First-principles data

[r²SCAN with a full core hole] amorphous In-Ga oxide (In:Ga = 1:2), O atom (of those within 4 Å) whose 1s level changes most at an O vacancy (charge +2) (remark: such values missed their lab check; a learned potential made the glass; some sites include a lasting rearrangement of the glass): shift of the intensity-weighted mean energy of the oxygen K-edge absorption from the same atom's defect-free value, averaged across the 6 sites where the absorber is bound to 2 In and 2 Ga = -0.23 eV, shift of the intensity-weighted mean energy of the oxygen K-edge absorption from the same atom's defect-free value, averaged across the 16 sites where the absorber is bound to 1 In and 2 Ga = -0.13 eV
[LAK with a full core hole on r²SCAN geometries] amorphous ternary oxide containing indium and gallium in a mole ratio of 3 to 1, O atom (of those within 4 Å) whose 1s level changes most at an O vacancy (charge 0) (remark: such values missed their lab check; a learned potential made the glass; some sites may ionize in a larger cell; some sites aren't minima in HSE06; some sites include a lasting rearrangement of the glass): O K-edge XAS center-of-mass shift vs. the same atom with no defect (avg. of 28 sites) = -0.05 eV, defect-induced shift of the O K-edge XAS centroid for the same atom (lowest of 28 sites) = -0.45 eV, O K-edge XANES centroid shift vs. the same atom without the defect (max of 28 sites) = 0.36 eV, O K-edge XAS centroid shift std. dev. (1σ, 28 sites) = 0.16 eV, shift of the intensity-weighted mean energy of the oxygen K-edge absorption from the same atom's defect-free value, averaged across the 10 sites where the absorber is bound to 2 In and 1 Ga = -0.05 eV, shift of the intensity-weighted mean energy of the oxygen K-edge absorption from the same atom's defect-free value, averaged across the 3 sites where the absorber is bound to 2 In and 2 Ga = -0.09 eV
[r²SCAN with a full core hole] amorphous ternary oxide containing gallium and zinc in a mole ratio of 1 to 2, hydroxyl's O at interstitial H (charge +1) (remark: such values missed their lab check; a learned potential made the glass; most sites include a lasting rearrangement of the glass): average defect-induced shift in the spectral centroid of the O K edge, same atom with and without the defect, for the 3 absorbing sites bonded to 2 Zn = 0.90 eV, average defect-induced shift in the spectral centroid of the O K edge, same atom with and without the defect, for the 9 absorbing sites bonded to 3 Zn = 0.79 eV
[r²SCAN with half a core hole] reduced-density amorphous InGaZnO4 (ρ = 5.24 g cm⁻³), O atom (of those within 4 Å) whose 1s level changes most at an O vacancy (charge +2) (remark: such values missed their lab check; a learned potential made the glass; some sites aren't minima in HSE06; most sites include a lasting rearrangement of the glass): O K-edge XAS center-of-mass shift vs. the same atom with no defect (avg. of 35 sites) = -0.20 eV, defect-induced shift of the O K-edge XAS centroid for the same atom (lowest of 35 sites) = -0.91 eV, O K-edge XANES centroid shift vs. the same atom without the defect (max of 35 sites) = 0.38 eV, O K-edge XAS centroid shift std. dev. (1σ, 35 sites) = 0.29 eV, shift of the intensity-weighted mean energy of the oxygen K-edge absorption from the same atom's defect-free value, averaged across the 3 sites where the absorber is bound to 1 Ga and 2 Zn = -0.15 eV, shift of the intensity-weighted mean energy of the oxygen K-edge absorption from the same atom's defect-free value, averaged across the 3 sites where the absorber is bound to 2 In and 1 Ga = -0.17 eV